H⁻ production by DEA to gas-phase InHBr with InBr as the neutral fragment / r2SCAN-D4//ωB97X-D3(BJ) (remark: not checked against measurements) / thermodynamic energy threshold E$_{thr}$ at 0 K 0.27 eV
an extra H atom in amorphous Ti35Al15N50, in one cell, at the most stable site, with nearby atoms Al 1.84, Ti 1.92, Ti 2.06 Å away, without zero-point energy / r²SCAN (remark: not checked against measurements; a learned potential made the glass) / solution energy per atom at the most stable site relative to H$_{2}$ gas -0.77 eV
gas-phase dissociative electron attachment e⁻ + Ir(Me-amd)(cod) → Ir(cod) + Me-amd⁻, Me-amd: N,N'-dimethylacetamidinato, cod: 1,5-cyclooctadiene / PBE0-D3(BJ)//ωB97X-D3(BJ) (remark: not checked against measurements) / thermodynamic energy threshold E$_{thr}$ at 0 K 3.15 eV
a free-standing (001) film of 6 cation layers cut from polar orthorhombic (Pca21) HfO2, polar axis c, with 2 H2O taken up on each face and 1 × (H⁺ taken off on the positive face and H⁺ added on the negative face) per 26 Å² cell / PBEsol on r2SCAN+rVV10 geometries (remark: not checked against measurements) / surface energy per unit area (mean of both faces, relative to the crystal and free H2O at 0 K) -0.29 J/m² / formation energy relative to monoclinic P21/c bulk and gas-phase H$_{2}$O at 0 K -20.0 meV per cation / parent bulk phase energy with the monoclinic (P21/c) bulk set to zero 60.0 meV per cation
t-ZrO$_{2}$, hydrogen interstitial defect, using elemental reference phases for the atomic chemical potentials / HSE06 (remark: not checked against measurements) / defect formation energy at mid-gap 0.30 eV / equilibrium charge state for a mid-gap Fermi level 1 e / charge-state +1 formation energy (E$_{F}$ at the VB maximum) -2.56 eV / charge-state -1 formation energy (E$_{F}$ at the VB maximum) 5.66 eV
amorphous 2:3:1 indium-gallium-zinc oxide, In atom (neighbours O at 2.10, 2.11, 2.15, 2.25, 2.29 and 2.63 Å; nearest metal Ga at 3.12 Å; 4.17 Å from the defect) at an O vacancy (charge +1; the missing O was bonded to 2 In and 1 Ga; nearest metals In at 1.7 Å, Ga at 1.8 Å, In at 2.5 Å, Ga at 2.9 Å and Zn at 3.0 Å) / HSE06 on r2SCAN geometries (remark: not checked against measurements; a learned potential made the glass; this method's Ga and In couplings were 30 to 70% too small in two measured radicals; the isotropic part lacks core polarization; this form is never the stable one in HSE06) / ¹¹⁵In isotropic hyperfine coupling constant 70.8 MHz / smallest-magnitude eigenvalue of the In-115 hyperfine matrix 66.3 MHz / principal ¹¹⁵In hyperfine coupling constant of intermediate magnitude 67.1 MHz / principal value of A(¹¹⁵In) with the largest magnitude 79.0 MHz
AlN (P6$_{3}$mc), ordered alloy with Ca substituting for 1 of 8 Al atoms, wurtzite structure, neutral Al7CaN8 cell of symmetry Cm, in tension along [0001], other stresses relaxed / PBEsol (remark: the cell distorts with no load, and only one orientation of that was followed) / true tensile stress at 13% strain 29.6 GPa / true tensile stress at 13.8% strain 29.3 GPa / true tensile stress at 15% strain 22.4 GPa
isolated neutral S–Zn atom pair, most stable electronic state found, E = 0 for the dissociated atoms / scalar-relativistic CCSD(T) (remark: not checked against measurements) / interaction potential at an internuclear distance of 1.8 Å -0.530 eV / interaction potential at an internuclear distance of 2 Å -1.257 eV
adsorbate-free Co(0001), C atom (bonded to O and 2 C, and to Co of the surface; one of 2 alike) of intact adsorbed acetylacetone (enol), at a coverage of 1.19/nm² / r2SCAN on r2SCAN+rVV10 geometries / initial-state Bader charge of C (no core hole) 0.46 e / Bader charge of C with the core hole (hole charge included) -0.58 e / change in adsorbate Bader electron population from the ground state to the core-hole state (overestimates electron transfer) 0.98 / peak-to-peak variation of the initial-state carbon 1s shift among like atoms 0.11 eV
TiO$_{2}$ (rutile), (110) film strained 50% of the way to the lattice of RhO2, space group Cmm2, the ideal rutile cell's axes a ≤ b / PBEsol (remark: the same calculation in r2SCAN+rVV10 missed its lab check; functionals disagree on how polar it is; the cell is polar, so this may be a frozen ferroelectric's response; r2SCAN+rVV10 missed a lab check of how strain shifts anatase's soft mode; undoped rutile TiO2 comes out much too soft) / soft-mode frequency along the a axis 105 cm⁻¹ / soft-mode frequency (E ∥ b) 105 cm⁻¹ / soft-mode frequency along the c axis 116 cm⁻¹ / proportion of the ionic dielectric response along a arising from the soft phonon 0.66 / soft-mode dielectric strength normalised to the sum over all polar phonons (E ∥ b) 0.66 / fraction of the c-axis ionic permittivity due to the soft mode 0.27
rearranged form of bare C54-TiSi2(001), after adsorbing 15.3 Cl per nm², reaction Cl(g) → Cl(surface), 1.57 nm^2 surface supercell / r2SCAN+rVV10 (remark: not checked against measurements; a rebuilt layer, which a real surface needn't reach) / mean reaction energy between zero coverage and this coverage -3.41 eV
cyclo-CH(CH$_{3}$)CH$_{2}$CH$_{2}$CH$_{2}$CH$_{2}$ adsorption structure on Ir(211) / rev-vdW-DF2 / ΔZPE of adsorption -0.09 eV / Bader charge on the adsorbate (net) 0.11 e / ΔWF on adsorption, 1.09 nm² per adsorbate -0.84 eV / highest harmonic wavenumber of the adsorbate 3002 cm⁻¹